DFT results

formula, symmetry, method, energy of formation [eV/atom]
SrAgAs (strontium silver arsenide), #109, r2SCAN+rVV10, -0.85
TbZn₂ intermetallic, #74, r²SCAN, -0.45
Ba₂Sb₂S₅, #46, r2SCAN+rVV10, -1.25
Ta5GaSn2, I4/mcm, r²SCAN, -0.14